| compound | space group | theory | E_form [eV per atom] | lab value |
|---|---|---|---|---|
| CoCu2Be2 | P4/mmm | r²SCAN | -0.2 | - |
| YCu5S4 | C2/c, #15 | GGA-PBE | -0.6 | - |
| Zr2Al | I4/mmm, #139 | GGA-PBEsol | -0.3 | - |
| LiMn3Te4 | P-3m1, #164 | r²SCAN | -0.6 | - |
| BaFeF4 | Cmc2_1, #36 | GGA-PBE | -2.9 | - |
| Ta6Fe7 | R-3m, #166 | r²SCAN | -0.1 | - |
| Ba2CoN2 | I4/mmm, #139 | GGA-PBE | -0.4 | - |
| Pd6Au2B | Fm-3m, #225 | r²SCAN | -0.2 | - |
| RbYS2 | R-3m, #166 | r2SCAN+rVV10 | -2.2 | - |
| Rb2PdSe6 | P-4 | r2SCAN+rVV10 | -0.6 | - |
| MgBeH4 | I-4, #82 | HSE | -0.1 | - |
| Ba5IrGeBi | Fmmm, #69 | r²SCAN | -0.7 | - |
| CuPt-ordered InAlP2 | R3m, #160 | r2SCAN+rVV10 | -0.5 | - |
| Tm6AuSiN2 | Fm-3m | r²SCAN | -1.2 | - |
| antiperovskite Sc3AlC | - | GGA-PBE | -0.6 | - |
| Y4MgPt4Sn | P4/mbm | r²SCAN | -1.2 | - |
| BaMn3O4 | Cm, #8 | r2SCAN+U | -2.1 | - |
| FeBe4Si | F-43m | GGA-PBE | -0.2 | - |
| GdPdAl2 | Cmcm | r²SCAN | -0.8 | - |
| NaBF4 | F-43m, #216 | GGA-PBE | -2.8 | NaBF4 (Cmcm): formation enthalpy -1844.7 kJ/mol (298 K) |
| RbAuBr2 | Pnma | r2SCAN+rVV10 | -1.0 | - |
| SmSbTe | P4/nmm, #129 | GGA-PBEsol | -1.2 | - |
| Cd2NiO2(BO3) | Pbam, #55 | r2SCAN+U | -1.6 | - |
| PdAl | P213 | r²SCAN | -0.9 | PdAl (phase not stated): formation enthalpy -180 kJ/mol, or -0.95 eV/atom |